Simulation summary

## Sb₃Te₂S₈ (space group #12)
r²SCAN+rVV10 results
imaginary part of the interband dielectric function at 3 eV: 15
imaginary part of the interband dielectric function at 5 eV: 7.3

## Rh₂La₃Ge₇ (space group #65)
r²SCAN results
imaginary part of the interband dielectric function at 3 eV: 13
imaginary part of the interband dielectric function at 5 eV: 8.9

## Pt4In (space group I4/m)
r²SCAN results
imaginary part of the interband dielectric function at 0.5 eV: 79
imaginary part of the interband dielectric function at 0.75 eV: 55
imaginary part of the interband dielectric function at 1 eV: 46
imaginary part of the interband dielectric function at 1.25 eV: 38
imaginary part of the interband dielectric function at 1.5 eV: 37
imaginary part of the interband dielectric function at 2 eV: 27

## AlGa₇ (space group #225)
r²SCAN results
imaginary part of the interband dielectric function at 3 eV: 3.7
imaginary part of the interband dielectric function at 5 eV: 0.75

## Sc2Pt7Al12 (space group P-6)
r²SCAN results
imaginary part of the interband dielectric function at 0.5 eV: 92
imaginary part of the interband dielectric function at 0.75 eV: 74
imaginary part of the interband dielectric function at 1 eV: 55
imaginary part of the interband dielectric function at 1.25 eV: 33
imaginary part of the interband dielectric function at 1.5 eV: 28
imaginary part of the interband dielectric function at 2 eV: 17

## AlIr₂Mg₃Y₃ (space group #189)
r²SCAN results
imaginary part of the interband dielectric function at 3 eV: 13
imaginary part of the interband dielectric function at 5 eV: 4.7

## spinel CuCo2Se4 (space group Fd-3m)
r²SCAN results
imaginary part of the interband dielectric function at 3 eV: 11
imaginary part of the interband dielectric function at 5 eV: 4.2

## BiSn₅ (space group #191)
r²SCAN results
imaginary part of the interband dielectric function at 0.5 eV: 118
imaginary part of the interband dielectric function at 0.75 eV: 35
imaginary part of the interband dielectric function at 1 eV: 36
imaginary part of the interband dielectric function at 1.25 eV: 41
imaginary part of the interband dielectric function at 1.5 eV: 30
imaginary part of the interband dielectric function at 2 eV: 20

## SrCu4Si (space group Cmmm)
r²SCAN results
imaginary part of the interband dielectric function at 0.5 eV: 48
imaginary part of the interband dielectric function at 0.75 eV: 43
imaginary part of the interband dielectric function at 1 eV: 28
imaginary part of the interband dielectric function at 1.25 eV: 18
imaginary part of the interband dielectric function at 1.5 eV: 12
imaginary part of the interband dielectric function at 2 eV: 9.4

## GaPtRh₃ (space group #15)
r²SCAN results
imaginary part of the interband dielectric function at 0.5 eV: 138
imaginary part of the interband dielectric function at 0.75 eV: 106
imaginary part of the interband dielectric function at 1 eV: 78
imaginary part of the interband dielectric function at 1.25 eV: 69
imaginary part of the interband dielectric function at 1.5 eV: 51
imaginary part of the interband dielectric function at 2 eV: 31

## Zn₁₂Ni₅Sr₂ (space group #166)
r²SCAN results
imaginary part of the interband dielectric function at 0.5 eV: 109
imaginary part of the interband dielectric function at 0.75 eV: 64
imaginary part of the interband dielectric function at 1 eV: 36
imaginary part of the interband dielectric function at 1.25 eV: 29
imaginary part of the interband dielectric function at 1.5 eV: 22
imaginary part of the interband dielectric function at 2 eV: 16

## HfMg₂Sc (space group #99)
r²SCAN results
imaginary part of the interband dielectric function at 0.5 eV: 31
imaginary part of the interband dielectric function at 0.75 eV: 52
imaginary part of the interband dielectric function at 1 eV: 35
imaginary part of the interband dielectric function at 1.25 eV: 45
imaginary part of the interband dielectric function at 1.5 eV: 35
imaginary part of the interband dielectric function at 2 eV: 25

## SnAgCa₃ (space group #63)
r²SCAN results
imaginary part of the interband dielectric function at 3 eV: 6.1
imaginary part of the interband dielectric function at 5 eV: 4.3

## Mg3Pd2Ga2 (space group R-3m)
r²SCAN results
imaginary part of the interband dielectric function at 0.5 eV: 31
imaginary part of the interband dielectric function at 0.75 eV: 33
imaginary part of the interband dielectric function at 1 eV: 21
imaginary part of the interband dielectric function at 1.25 eV: 19
imaginary part of the interband dielectric function at 1.5 eV: 22
imaginary part of the interband dielectric function at 2 eV: 16

## Zr2AgAl3 (space group R-3m)
r²SCAN results
imaginary part of the interband dielectric function at 0.5 eV: 52
imaginary part of the interband dielectric function at 0.75 eV: 39
imaginary part of the interband dielectric function at 1 eV: 30
imaginary part of the interband dielectric function at 1.25 eV: 27
imaginary part of the interband dielectric function at 1.5 eV: 22
imaginary part of the interband dielectric function at 2 eV: 18

## Zn₂Y₆Sb (space group #71)
r²SCAN results
imaginary part of the interband dielectric function at 0.5 eV: 59
imaginary part of the interband dielectric function at 0.75 eV: 51
imaginary part of the interband dielectric function at 1 eV: 36
imaginary part of the interband dielectric function at 1.25 eV: 27
imaginary part of the interband dielectric function at 1.5 eV: 20
imaginary part of the interband dielectric function at 2 eV: 15

## InAgSc₂ (space group #225)
r²SCAN results
imaginary part of the interband dielectric function at 3 eV: 8.3
imaginary part of the interband dielectric function at 5 eV: 7.1

## AuPt₃ (space group #166)
r²SCAN results
imaginary part of the interband dielectric function at 0.5 eV: 125
imaginary part of the interband dielectric function at 0.75 eV: 72
imaginary part of the interband dielectric function at 1 eV: 43
imaginary part of the interband dielectric function at 1.25 eV: 31
imaginary part of the interband dielectric function at 1.5 eV: 26
imaginary part of the interband dielectric function at 2 eV: 20

## Bi₃AuBa (space group #31)
r²SCAN+rVV10 results
imaginary part of the interband dielectric function at 0.5 eV: 52
imaginary part of the interband dielectric function at 0.75 eV: 33
imaginary part of the interband dielectric function at 1 eV: 34
imaginary part of the interband dielectric function at 1.25 eV: 32
imaginary part of the interband dielectric function at 1.5 eV: 25
imaginary part of the interband dielectric function at 2 eV: 20

## GaNi₉Ti₂ (space group #123)
r²SCAN results
imaginary part of the interband dielectric function at 0.5 eV: 32
imaginary part of the interband dielectric function at 0.75 eV: 32
imaginary part of the interband dielectric function at 1 eV: 43
imaginary part of the interband dielectric function at 1.25 eV: 56
imaginary part of the interband dielectric function at 1.5 eV: 62
imaginary part of the interband dielectric function at 2 eV: 36

## Rh4Zn3Al (space group P4/mmm)
r²SCAN results
imaginary part of the interband dielectric function at 3 eV: 12
imaginary part of the interband dielectric function at 5 eV: 4.3

## IrMg₄Ge (space group #15)
r²SCAN results
imaginary part of the interband dielectric function at 0.5 eV: 42
imaginary part of the interband dielectric function at 0.75 eV: 27
imaginary part of the interband dielectric function at 1 eV: 24
imaginary part of the interband dielectric function at 1.25 eV: 26
imaginary part of the interband dielectric function at 1.5 eV: 25
imaginary part of the interband dielectric function at 2 eV: 21

## W₂Nb₃Ta₂ (space group #12)
r²SCAN results
imaginary part of the interband dielectric function at 0.5 eV: 116
imaginary part of the interband dielectric function at 0.75 eV: 45
imaginary part of the interband dielectric function at 1 eV: 25
imaginary part of the interband dielectric function at 1.25 eV: 18
imaginary part of the interband dielectric function at 1.5 eV: 17
imaginary part of the interband dielectric function at 2 eV: 21

## In₄Mg₆Sr (space group #187)
r²SCAN results
imaginary part of the interband dielectric function at 0.5 eV: 83
imaginary part of the interband dielectric function at 0.75 eV: 67
imaginary part of the interband dielectric function at 1 eV: 44
imaginary part of the interband dielectric function at 1.25 eV: 34
imaginary part of the interband dielectric function at 1.5 eV: 31
imaginary part of the interband dielectric function at 2 eV: 35

## Cu₄Mg₃Ge₂ (space group #189)
r²SCAN results
imaginary part of the interband dielectric function at 0.5 eV: 85
imaginary part of the interband dielectric function at 0.75 eV: 39
imaginary part of the interband dielectric function at 1 eV: 24
imaginary part of the interband dielectric function at 1.25 eV: 29
imaginary part of the interband dielectric function at 1.5 eV: 26
imaginary part of the interband dielectric function at 2 eV: 23

## La3AsNS (space group P21/m)
r²SCAN+rVV10 results
imaginary part of the interband dielectric function at 3 eV: 5.7
imaginary part of the interband dielectric function at 5 eV: 7.4

## In₃AgPt₄Ba₂ (space group #115)
r²SCAN results
imaginary part of the interband dielectric function at 0.5 eV: 66
imaginary part of the interband dielectric function at 0.75 eV: 33
imaginary part of the interband dielectric function at 1 eV: 38
imaginary part of the interband dielectric function at 1.25 eV: 23
imaginary part of the interband dielectric function at 1.5 eV: 19
imaginary part of the interband dielectric function at 2 eV: 11

## In₇Sr₂Si (space group #115)
r²SCAN results
imaginary part of the interband dielectric function at 3 eV: 16
imaginary part of the interband dielectric function at 5 eV: 3.5

## ZrGeSi (space group Cmcm)
r²SCAN results
imaginary part of the interband dielectric function at 3 eV: 22
imaginary part of the interband dielectric function at 5 eV: 13

## Y₂ON (space group #15)
r²SCAN results
imaginary part of the interband dielectric function at 3 eV: 0.35
imaginary part of the interband dielectric function at 5 eV: 2.8

## ZnMg₂ (space group #140)
r²SCAN results
imaginary part of the interband dielectric function at 3 eV: 5.2
imaginary part of the interband dielectric function at 5 eV: 1.1

## Ag₃MgBa₂As₄ (space group #115)
r²SCAN results
imaginary part of the interband dielectric function at 3 eV: 12
imaginary part of the interband dielectric function at 5 eV: 7.2